Calculated properties

1. Y₅Ge₂O₁₂ [C2/m, #12]: r2SCAN density ρ 5.38 g/cm3, E_compound − E_competing phases 36 meV per atom, atomisation energy per atom 6.44 eV per atom, N(EF) 0.44 per eV per atom
2. ZnO2 [Pa-3]: r2SCAN density ρ 5.59 g/cm3, atomisation energy per atom 3.27 eV per atom [measured: density = 5.6 g/cm³ (cubic, X-ray density, Z = 4)]
3. ZnAl [R-3m, #166]: r2SCAN+D4 density ρ 5.10 g/cm3, E_compound − E_competing phases 24 meV per atom, N(EF) 0.28 per eV per atom
4. Rb2Pb2Se3 [C2/c]: r2SCAN+rVV10 density ρ 5.71 g/cm3, E_compound − E_competing phases -9 meV per atom, atomisation energy per atom 3.23 eV per atom
5. Heusler YPd₂Pb: r2SCAN density ρ 10.55 g/cm3, E_compound − E_competing phases 11 meV per atom, atomisation energy per atom 4.53 eV per atom, N(EF) 0.46 per eV per atom
6. Ca₂SnO₄ [Pbam, #55]: r2SCAN density ρ 4.79 g/cm3, E_compound − E_competing phases -26 meV per atom, atomisation energy per atom 5.42 eV per atom
7. La₄TaN₅ [I4, #79]: r2SCAN density ρ 7.96 g/cm3, E_compound − E_competing phases 29 meV per atom, atomisation energy per atom 6.26 eV per atom, N(EF) 0.32 per eV per atom
8. CdC6O4N2H2 [P21/c]: r2SCAN+rVV10 density ρ 2.88 g/cm3, E_compound − E_competing phases 225 meV per atom, atomisation energy per atom 5.41 eV per atom
9. K₄SeCl₂ [I4₁/amd, #141]: r2SCAN+rVV10 density ρ 2.16 g/cm3, E_compound − E_competing phases 39 meV per atom, atomisation energy per atom 3.11 eV per atom
10. KY(SeO4)2 [I-4]: r2SCAN density ρ 4.44 g/cm3, E_compound − E_competing phases 58 meV per atom, atomisation energy per atom 4.37 eV per atom
11. MgGaF5 [P-1]: r2SCAN density ρ 3.80 g/cm3, E_compound − E_competing phases 39 meV per atom, atomisation energy per atom 4.54 eV per atom
12. W₂Ga₅ [P4/mbm, #127]: r2SCAN density ρ 10.68 g/cm3, E_compound − E_competing phases 125 meV per atom, atomisation energy per atom 4.26 eV per atom, N(EF) 0.40 per eV per atom
13. Sc₄As₃Te [Cmmm, #65]: PBEsol density ρ 5.29 g/cm3, E_compound − E_competing phases 38 meV per atom, N(EF) 0.26 per eV per atom
14. SbTe₂ [P-3m1, #164]: vdW-DF-cx density ρ 6.70 g/cm3, E_compound − E_competing phases 53 meV per atom, N(EF) 0.65 per eV per atom
15. tetragonal YOF [P4/nmm, #129]: r2SCAN+rVV10 density ρ 5.19 g/cm3, E_compound − E_competing phases 20 meV per atom, atomisation energy per atom 6.94 eV per atom [measured: YOF (rhombohedral, R-3m): density = 5.23 g/cm³ (powder, X-ray density, X-ray diffraction)]
16. Mg2NiO3 [C2/m]: r2SCAN+U density ρ 4.66 g/cm3, E_compound − E_competing phases 7 meV per atom
17. CN [R-3m, #166]: r2SCAN density ρ 1.88 g/cm3, E_compound − E_competing phases 310 meV per atom, atomisation energy per atom 5.90 eV per atom
18. CsGaS3 [P21/c]: r2SCAN density ρ 3.32 g/cm3, E_compound − E_competing phases 7 meV per atom, atomisation energy per atom 3.48 eV per atom
19. Hf₃Pd₄P₃ [Pnma, #62]: r2SCAN density ρ 11.28 g/cm3, E_compound − E_competing phases 26 meV per atom, atomisation energy per atom 5.59 eV per atom, N(EF) 0.43 per eV per atom
20. Hf₅Sn₂ [P-3m1, #164]: r2SCAN density ρ 12.46 g/cm3, E_compound − E_competing phases 76 meV per atom, atomisation energy per atom 5.73 eV per atom, N(EF) 0.60 per eV per atom
21. bcc SF6 [Im-3m]: rev-vdW-DF2 density ρ 2.40 g/cm3, E_compound − E_competing phases 6 meV per atom [measured: SF6 (phase not stated): density = 2.51 g/cm³ (solid)]
22. YAu3Zn2 [Pnma]: r2SCAN density ρ 11.44 g/cm3, E_compound − E_competing phases 43 meV per atom, atomisation energy per atom 3.42 eV per atom, N(EF) 0.46 per eV per atom
23. Ni₆CuAl [Fm-3m, #225]: r2SCAN density ρ 8.48 g/cm3, E_compound − E_competing phases 49 meV per atom, atomisation energy per atom 4.57 eV per atom, N(EF) 0.74 per eV per atom
24. Cr(BF₄)F [C2/c, #15]: r2SCAN density ρ 2.73 g/cm3, E_compound − E_competing phases 28 meV per atom, atomisation energy per atom 4.88 eV per atom